Computed values

With vdW-DF-C09, we obtain for ZnMn2Hf2 (Immm) (remark: doubtful: it includes the strain energy of another functional's geometry) an E_form of -0.11 eV atom⁻¹.